| Compound | Case | Functional | Remark | D_0 [eV] |
|---|---|---|---|---|
| the gas-phase dissociation NbCl4(OtBu) → NbCl3(OtBu) + Cl | - | B2GP-PLYP-D3(BJ)//ωB97X-D3(BJ) | not checked against measurements | 3.33 |
| gas-phase dissociation InCp3 → InCp2 + Cp | - | ωB97M-V//ωB97X-D3(BJ) | not checked against measurements | 2.11 |
| gas-phase dissociation Hf(NMe2)3(NSi2H6) → Hf(NMe2)2(NSi2H6) + NMe2 | - | ωB97M-V//ωB97X-D3(BJ) | not checked against measurements | 4.19 |
| removal of CF3 from gaseous Nb(CF3)Cl4 to leave NbCl4 | - | r2SCAN-D4//ωB97X-D3(BJ) | not checked against measurements | 1.52 |
| gas-phase dissociation AsH(NEt2)2 → AsH(NEt2) + NEt2 | - | B2GP-PLYP-D3(BJ)//ωB97X-D3(BJ) | not checked against measurements | 2.23 |
| gas-phase dissociation CrCpF → CrF + Cp | - | PBE0-D3(BJ)//ωB97X-D3(BJ) | not checked against measurements | 3.08 |
| gas-phase dissociation CrO2H(NMe2) → CrO2H + NMe2 | - | CCSD(T)//ωB97X-D3(BJ) | not checked against measurements; some of this molecule's thresholds have a large triples correction | 3.81 |
| the gas-phase dissociation ScCl3(thf) → ScCl3 + THF | thf: tetrahydrofuran | r2SCAN-D4//ωB97X-D3(BJ) | not checked against measurements | 1.65 |
| gas-phase dissociation SiCl3(iPr-amd) → SiCl2(iPr-amd) + Cl | iPr-amd: N,N'-diisopropylacetamidinato | r2SCAN-D4//ωB97X-D3(BJ) | not checked against measurements | 4.36 |